DFT results

## hexagonal yttrium indium nitride Y<sub>3</sub>InN<sub>2</sub> (P6<sub>3</sub>/mmc, #194)
r2SCAN results
minimum swap energy ΔE<sub>swap</sub> over pairs of unlike atoms: 3.57 eV

## MgGaAl (Pnma)
r2SCAN results
minimum swap energy ΔE<sub>swap</sub> over pairs of unlike atoms: 0.57 eV

## trigonal manganese ruthenium germanide Mn<sub>4</sub>RuGe<sub>3</sub> (P-31m, #162)
r2SCAN results
minimum swap energy ΔE<sub>swap</sub> over pairs of unlike atoms: 0.36 eV

## chalcopyrite CuBSe<sub>2</sub>
HSE06 results
minimum swap energy ΔE<sub>swap</sub> over pairs of unlike atoms: 2.57 eV

## tetragonal nickel palladium selenide Ni<sub>2</sub>PdSe<sub>2</sub> (I4/mmm, #139)
r2SCAN results
minimum swap energy ΔE<sub>swap</sub> over pairs of unlike atoms: 0.50 eV

## HfNiSb (Pnma)
r2SCAN results
minimum swap energy ΔE<sub>swap</sub> over pairs of unlike atoms: 2.40 eV

## monoclinic RbNa<sub>3</sub>Hg intermetallic (P2<sub>1</sub>/m, #11)
r2SCAN+rVV10 results
minimum swap energy ΔE<sub>swap</sub> over pairs of unlike atoms: 0.16 eV

## tetragonal calcium manganese germanide CaMnGe (P4/nmm, #129)
r2SCAN results
minimum swap energy ΔE<sub>swap</sub> over pairs of unlike atoms: 2.70 eV

## ErAl2 (Fd-3m)
r2SCAN results
minimum swap energy ΔE<sub>swap</sub> over pairs of unlike atoms: 3.47 eV

## tetragonal silver beryllium tin selenide Ag<sub>2</sub>BeSnSe<sub>4</sub> (I-42m, #121)
r2SCAN results
minimum swap energy ΔE<sub>swap</sub> over pairs of unlike atoms: 0.57 eV

## G-phase Ta<sub>6</sub>Co<sub>16</sub>Ge<sub>7</sub>
r2SCAN results
minimum swap energy ΔE<sub>swap</sub> over pairs of unlike atoms: 1.55 eV

## Fe7Ni2 (P-3m1)
r2SCAN results
minimum swap energy ΔE<sub>swap</sub> over pairs of unlike atoms: -0.05 eV

## rhombohedral calcium copper selenide CaCu<sub>3</sub>Se<sub>3</sub> (R-3, #148)
r2SCAN+rVV10 results
minimum swap energy ΔE<sub>swap</sub> over pairs of unlike atoms: 1.83 eV

## tetragonal ordered Mg<sub>0.5</sub>Zn<sub>0.5</sub>Te (P-4m2, #115)
r2SCAN results
minimum swap energy ΔE<sub>swap</sub> over pairs of unlike atoms: -0.07 eV

## rhombohedral potassium lanthanum telluride KLaTe<sub>2</sub> (R-3m, #166)
r2SCAN results
minimum swap energy ΔE<sub>swap</sub> over pairs of unlike atoms: 1.36 eV

## Hg3CdTe4 (P-43m)
r2SCAN results
minimum swap energy ΔE<sub>swap</sub> over pairs of unlike atoms: -0.01 eV

## LaNiAsH (P4/nmm)
r2SCAN results
remark: another defect is cheaper
minimum swap energy ΔE<sub>swap</sub> over pairs of unlike atoms: 4.80 eV

## Ag2MgSnSe4 (I-4)
r2SCAN results
minimum swap energy ΔE<sub>swap</sub> over pairs of unlike atoms: 0.28 eV

## cubic manganese cobalt germanide Mn<sub>3</sub>Co<sub>4</sub>Ge (Im-3m, #229), elements: metals
r2SCAN results
minimum swap energy ΔE<sub>swap</sub> over pairs of unlike atoms: -0.06 eV

## trigonal GeTe<sub>2</sub> (P-3m1, #164), elements: metals
r2SCAN+rVV10 results
minimum swap energy ΔE<sub>swap</sub> over pairs of unlike atoms: 0.31 eV

## monoclinic Ag<sub>2</sub>InGaTe<sub>2</sub>Se<sub>2</sub> (C2, #5)
r2SCAN+rVV10 results
minimum swap energy ΔE<sub>swap</sub> over pairs of unlike atoms: 0.03 eV

## CuMg2InSe4 (I-42m), elements: metals
r2SCAN results
minimum swap energy ΔE<sub>swap</sub> over pairs of unlike atoms: 0.21 eV

## tetragonal ordered Mg<sub>0.2</sub>Hg<sub>0.8</sub>Te (I-4m2, #119)
r2SCAN results
minimum swap energy ΔE<sub>swap</sub> over pairs of unlike atoms: 0.03 eV

## cubic cobalt beryllium silicide Co<sub>2</sub>BeSi (Fm-3m, #225)
r2SCAN results
minimum swap energy ΔE<sub>swap</sub> over pairs of unlike atoms: 0.94 eV